Calculated properties

With r²SCAN, we obtain for ordered LaBr<sub>1.5</sub>Cl<sub>1.5</sub> (P-6) (m/n superlattice, m = 1, n = 1) (remark: doubtful) a hole mass (harmonic mean over directions) of 1.104 m_e.
Calculations on Ag<sub>2</sub>Li<sub>4</sub>BiSb (P4/nmm) (m/n superlattice, m = 2, n = 2) with PBEsol (remark: doubtful: the cells may differ in a second way, such as a distortion that only some of them made, so their differences needn't come from the stated change) yield a density of states within about 0.4 eV of the Fermi level of 0.180 states/eV per atom.
Calculations on ordered Hf<sub>0.25</sub>Ti<sub>0.25</sub>Zr<sub>0.5</sub>N (Pmm2) (m/n superlattice, m = 1, n = 1) with PBEsol yield a formation energy of -1.9 eV/atom.
Calculations on an isolated sheet of BiSbSe<sub>2</sub>Te (bilayer, one layer rotated by 180°, Se directly above Se) with r2SCAN+D3(BJ) yield a binding energy of the two layers of 0.178 J/m².
With PBE+D3(BJ), we obtain for ordered MoTe<sub>0.5</sub>S<sub>0.5</sub>Se (R3m) (m/n superlattice, m = 1, n = 1) a density of 7.022 g/cm³, a mean distance to the nearest neighbour of 2.522 Å, a lattice constant a of 3.302 Å, a lattice constant c of 38.28 Å, a mean distance from S to its 3 nearest neighbours of 2.427 Å and a mean distance from Te to its 3 nearest neighbours of 2.699 Å.
With r²SCAN, we obtain for Zn3SSe2 (I-4m2) a lattice constant a of 3.940 Å, a lattice constant c of 16.71 Å, a density of 4.943 g/cm³, a mean distance to the nearest neighbour of 2.400 Å and a mean distance from Zn to its 4 nearest neighbours of 2.413 Å.
With rev-vdW-DF2, we obtain for a sheet of MoSeTe (two layers, turned 180°, Te over a hollow) (remark: doubtful) an electron affinity of 5.0 eV.
With vdW-DF2, we obtain for cubic Laves phase SrPd<sub>2</sub> a density of states within about 0.4 eV of the Fermi level of 0.399 states/eV per atom.
Calculations on InGa<sub>2</sub>AsSb<sub>2</sub> (P3m1) with PET-MAD-S 1.6 (machine-learned potential) yield a volume of 29 Å³/atom.
Calculations on CuAu-ordered Al<sub>0.5</sub>Ga<sub>0.5</sub>N (m/n superlattice, m = 1, n = 1) with PBE yield a density of 4.624 g/cm³, a mean distance to the nearest neighbour of 1.923 Å, a lattice constant a of 3.168 Å, a lattice constant c of 4.462 Å, a mean distance from Al to its 4 nearest neighbours of 1.907 Å and a mean distance from Ga to its 4 nearest neighbours of 1.969 Å.
With LDA, we obtain for cubic Ag<sub>2</sub>O (remark: doubtful: the gap is so narrow that the bands may be crossed or inverted) a calculated band gap of 0.1 eV. Experiment gives it a band gap of 1.2 eV (300 K).
Calculations on an isolated sheet of C (bilayer, parallel stacking, C above a hollow site) with WC yield a work function of 4.6 eV.